DFT results

Formula	Symmetry	System	Functional	Remark	Result
gaseous GeMe	-	name: methylgermanium	ωB97M-V//ωB97X-D3(BJ)	-	weight of Ge-centered 4p orbitals in the relaxed anion's excess-electron orbital 97 %; r_rms of the extra electron's orbital in the relaxed anion 2.0 Å
gas-phase dissociative electron attachment e⁻ + TaMeCl2 → TaCl2⁻ + CH3	-	-	CCSD(T)//ωB97X-D3(BJ)	not checked against measurements; a ground state's spin is unsure	thermochemical onset at 0 K 1.34 eV
gas-phase ion-pair formation e⁻ + ZrCpBr3 → ZrBr3⁺ + Cp⁻ + e⁻	-	-	B2GP-PLYP-D3(BJ)//ωB97X-D3(BJ)	not checked against measurements	thermochemical onset at 0 K 10.25 eV
Hf₀.₅Zr₀.₅O₂ in the polar orthorhombic Pca2_1 structure with Y replacing 6.25% and Ce replacing 3.12% of the cations, charge-balanced by vacancies on 1.56% of the O sites	-	stress-free, one quasi-random Zr15Hf14Y2CeO63 cell	HSE	not checked against measurements	computed band gap E_g (counting any defect levels) 3.76 eV
Mg-doped polar orthorhombic HfO₂ (Pca2₁) with Mg on 6.25% of cation sites and charge-compensating vacancies on 3.12% of O sites	-	stress-free, one quasi-random Hf30Mg2O62 cell	HSE06 on r2SCAN+rVV10 geometries	not checked against measurements	computed band gap E_g (counting any defect levels) 5.44 eV
wz-Al₀.₈₃Sc₀.₁₇N with a cation-site Gd concentration of 4.17%	-	stress-free, one quasi-random Al38Sc8Gd2N48 cell	HSE	the same calculation in r2SCAN+rVV10 missed its lab check	ε∞ (E ⊥ c) 4.59; ε_∞ parallel to c 4.74
silicon on titanium's site in a stack of monoclinic HfO₂(001) sandwiched between Ti₃AlC(001) electrodes	-	in the electrode's outer plane at interface 1, at a site bonded to 4 Al + 1 C + 1 O, 7.5×10¹³ per cm²	HSE	one site in one model; includes another atom's leaving its site; run without spin	Bader charge of the Si atom -0.52 e
Cl_O defect in amorphous InGaZnO₄	-	at an O site originally bonded to Ga at 1.93 Å, Zn at 1.95 Å, Ga at 1.97 Å, Fermi level at the conduction band minimum, against ½Cl2 and ½O2	HISS	a learned potential made the glass; not checked against measurements; one site in one model; includes a lasting rearrangement of the glass	formation energy at charge -1 2.45 eV
Ru(0001)-mediated fragmentation of Zn(C₂H₅)* into Zn* and C₂H₅*	-	-	optB88-vdW//rev-vdW-DF2	this method puts whole depositions too far uphill	reaction energy at infinite separation of the adsorbed species -0.29 eV
gas-phase dissociation Ge(vinyl) → Ge + C2H3	-	-	ωB97M-V//ωB97X-D3(BJ)	not checked against measurements; an atom's spin-orbit lowering may be too small	BDE at 0 K 3.01 eV
SiHMe3 adsorbed on fluorinated monoclinic HfO2(-111), with 18.3 F per nm²	-	coverage 0.76 per nm², intact	r2SCAN+rVV10	the surface is metastable, as it has a lower form; a bond of the surface opens	deformation energy of the surface 0.31 eV; adsorbate deformation energy 0.09 eV; ΔE_int of the deformed adsorbate and slab -1.24 eV; nonlocal dispersion contribution to the adsorption energy -0.39 eV
hydroxylated rutile SnO₂ (110) surface with terminal and bridging OH densities of 4.7 and 4.7 nm⁻² respectively	-	reaction O-GaMe2* + H2O → O-GaMe(OH)* + CH4 (co-reactant's ligand exchange; following O-H* + GaMe3 → O-GaMe2* + CH4; the grafted Ga is bonded to one O and one OH of the surface), 1.29 nm² cell	transition-state theory on rev-vdW-DF2//r2SCAN+rVV10	r2SCAN+rVV10 missed its lab check on barriers; sensitive to the slab's thickness	base-10 logarithm of the rate constant (s⁻¹) at 300 °C, with the adsorbed state as the initial state 3.4; base-10 logarithm of the rate constant (s⁻¹) at 400 °C, with the adsorbed state as the initial state 4.9
(0001) surface of β-Si₃N₄ with NH₂ and NH coverages of 6.0 and 6.0 nm⁻²	-	surface N atom (bonded to 2 H and Si, and to Mg of the adsorbate; level with the adsorbate-free surface's top heavy atom; one of 2 alike) beside the adsorbed product of the step N-H* + MgCp2 → N-Mg(C5H5)* + CpH, coverage 0.67 per nm²	HSE06 ΔSCF on r2SCAN+rVV10 geometries	its lab check passed, but had no case like this; the product may have lower forms	N 1s core-level binding energy (CLBE, from the surface's pre-adsorption vacuum level, aligned to one measured peak) 402.45 eV; ΔE_B(N 1s) relative to the substrate line 2.01 eV
gas-phase dissociative electron attachment e⁻ + EtNH2 → NHEt + H⁻	-	parent molecule: ethylamine	r2SCAN-D4//ωB97X-D3(BJ)	not checked against measurements	thermochemical onset at 0 K 3.29 eV
4H-SiC	P63mc	P on Si's site next to a vacancy of Si, 4H polytype, charge -2, spin 1/2, on the hexagonal site of Si and the quasi-cubic site of Si, about C1 symmetry	HSE	-	total spin population on the C atoms 0.96 electrons; total spin population on the P atoms 0.00 electrons; total spin population on the Si atoms 0.04 electrons
a-SiO₂ (4.1 OH/nm²)	-	reaction O-H* + MoCl5 → O-MoCl4* + HCl at a full inhibitor layer of HCOOH (bound by HCOOH + OH* → CHO2* + H2O; 4.1 per nm²), less one molecule per cell,, 1.45 nm² cell, gas at 10 Pa	transition-state theory on r2SCAN+rVV10	not checked against measurements; one patch of a glass that a learned potential made; the slab has a lower form; with estimated vibrations	log10(ν / s⁻¹) of the reaction out of the adsorbed state at 400 °C 13.2; log10 of the forward rate constant from the adsorbed state (s⁻¹) at 400 °C 0.5
gaseous GeMe(OMe)3⁻	-	doublet, anion of: trimethoxy(methyl)germane	ωB97X-D3(BJ)	the ion is at best metastable	Ge Hirshfeld charge 0.33 e; Hirshfeld charge of the methyl ligand -0.19 e; q_min (Hirshfeld, one OMe ligand) -0.40 e; maximum methoxo ligand charge (Hirshfeld) -0.33 e; Hirshfeld atomic spin population of germanium 0.53; Hirshfeld spin population on CH₃ 0.05
dimerized Si₀.₅Ge₀.₅(100)-(2×1) with all dimer atoms singly capped by hydrogen	-	etch step (*Ge)2(*GeH)SiH + HF(g) → (*Ge)(*GeH)SiHF + *GeH (HF breaking the Si-Ge back bond), at the Si that starts bonded to H at 1.49, Ge at 2.38, Ge at 2.39 and Ge at 2.45 Å, whose 2.39 Å bond breaks, 1.22 nm² cell	rev-vdW-DF2//r2SCAN+rVV10	r2SCAN+rVV10 missed its lab check on barriers; one random arrangement of the alloy	intrinsic activation barrier (referenced to the adsorbed reactants) 1.48 eV; barrier height relative to the separated reactants 1.27 eV; reverse barrier 1.68 eV; effective activation energy E_a,eff (greatest rise from any state to any later state) 1.48 eV
amorphous Ta2O5 with 4.7 OH per nm²	-	reaction O-H* + HfCp2Me2 → O-Hf(C5H5)2Me* + CH4 (HfCp2Me2 = bis(cyclopentadienyl)dimethylhafnium), 1.27 nm² cell, gas at 10 Pa	transition-state theory on HSE06-D3(BJ)//r2SCAN+rVV10	not checked against measurements; one patch of a glass that a learned potential made; the slab has a lower form	E_a for desorption of the gaseous product (Arrhenius, 250 °C) 0.15 eV; log10(k_des/s⁻¹) of the gaseous product at 250 °C 11.6
rearranged hydroxylated hexagonal La₂O₃(0001) surface with OH groups, after substitution of Br for 0.8 OH per nm²	-	reaction OH(surface) + 1/2 Br2(g) → Br(surface) + 1/2 O2(g) + 1/2 H2(g), 1.20 nm² cell	RPBE//r2SCAN+rVV10	not checked against measurements	mean energy of reaction for building up this coverage from zero 0.74 eV
third intermediate in the aqueous cleavage of the Si-O bond of Si(OH)F2-OSiH3 (a cluster model of SiO2) by NH3	-	3 further explicit waters, etchant at 1 mol/L, associative path; at this point: adduct	ωB97M-V/SMD//B3LYP-D4	-	Wiberg bond order between the central Si and the leaving O 0.33; intrinsic atomic orbital partial charge on the central silicon atom 1.90 e; IAO charge on the leaving O -0.85 e; Si-N Wiberg bond order (new bond) 0.45
wz-AlN with a cation-site Sc concentration of 25%	-	(0001) film at +1% biaxial strain, one quasi-random Al36Sc12N48 cell	r2SCAN+rVV10	not checked against measurements	c-axis longitudinal acoustic velocity with piezoelectric stiffening 9.20 km/s
Ir at an Cu site in a-Cu₅₀Zr₅₀	-	mean over sites	r²SCAN	not checked against measurements; a learned potential made the glass	substitutional formation energy referenced to bulk Ir and bulk Cu -1.63 eV
B2* dissociation into 2 B* on the Si-terminated IrSi(011) surface (lattice parameters b < a < c)	-	-	rev-vdW-DF2	not checked against measurements	reaction energy at infinite separation of the adsorbed species 0.93 eV
gas-phase reaction SiMe3(NMe2) + H2O → SiMe2(NMe2)(OH) + CH4	-	-	transition-state theory on r2SCAN-D4//PBE0-D3(BJ)	not checked against measurements; the barrier from the reactants' complex may be much higher	log10 of the pseudo-first-order rate constant in s⁻¹ at 100 Pa of co-reactant and 200 °C -17.0; log10 of the pseudo-first-order rate constant in s⁻¹ at 100 Pa of co-reactant and 300 °C -13.8; log10 of the pseudo-first-order rate constant in s⁻¹ at 100 Pa of co-reactant and 400 °C -11.4
post-reactive complex for IrCl₃ + BH₃ → IrHCl₂ + BH₂Cl (ligand exchange, gas phase)	-	triplet	ωB97X-D3(BJ)	-	distance between the Ir and Cl atoms whose bond is broken in the reaction 2.66 Å; Mayer bond order for the iridium–chlorine bond that undergoes cleavage in the reaction 0.22; distance between the B and H atoms whose bond is broken in the reaction 3.48 Å; Mayer bond order for the boron–hydrogen bond that undergoes cleavage in the reaction 0.00; d(Ir–H) for the bond formed by the reaction 1.55 Å; MBO of the Ir–H bond that forms in the reaction 0.96
zirconium mononitride	Fm3̄m, No. 225	coherent (111) twin boundary with anions at the boundary plane	PBEsol on r2SCAN geometries	not checked against measurements	fault energy per unit area 1090 mJ/m²
the aqueous cleavage of the Si-O bond of Si(OH)3-OSiH3 (a cluster model of SiO2) by NH2OH (by its O)	-	3 further explicit waters, etchant at 1 mol/L, associative path	LC-ωPBE-D3(BJ)/SMD//B3LYP-D4	this method missed its lab check	largest free energy barrier at 25 °C measured from the reactants or any preceding minimum 88.5 kJ/mol; log10 of the pseudo-first-order Eyring rate constant per bond in s⁻¹ at 25 °C and 1 mol/L etchant -2.7
clean TiN(100) surface	-	reaction [C4H9S]* + MoF6 → F* + [C4H9S]MoF5* at a full inhibitor layer of butanethiol (bound by BuSH → C4H9S* + ½ H2; 5.6 per nm²), 1.78 nm² cell	rev-vdW-DF2//r2SCAN+rVV10	not checked against measurements; in the adsorbed product the ligand only bridges to the surface; other bonds change too; the reference layer relaxed to a lower form	energy of the adsorbed products relative to the separated reactants -0.45 eV
Rh	Fm-3m	interstitial He at the 1/2⟨110⟩ 60° dislocation, Burgers vector 1/2⟨110⟩, line along ⟨110⟩, glide plane (111), one defect per 8.0 Å of line	GGA-PBEsol	-	nearest-neighbor distance of He in the bulk 1.79 Å; Löwdin charge of He in the bulk 0.20 e
SrTiO₃/BaTiO₃ superlattice (perovskite structure, (111) orientation)	-	2 and 2 cation planes in turn, stress-free, space group Cm, pseudocubic axes a ≤ b ≤ c	DFT-LDA	the same calculation in PBEsol on the r2SCAN+rVV10 structure missed its lab check	high-frequency dielectric constant along a 6.33; bb component of the electronic dielectric tensor 6.33; optical dielectric constant along the c axis 6.29
gaseous Ru(CO)3	-	name: tricarbonylruthenium	CCSD(T)//ωB97X-D3(BJ)	not checked against measurements	ionisation energy (vertical) 8.19 eV; first adiabatic ionization energy 7.53 eV; electron affinity at the fixed neutral geometry 1.50 eV; electron affinity (adiabatic) 1.79 eV; vertical detachment energy of the anion 2.12 eV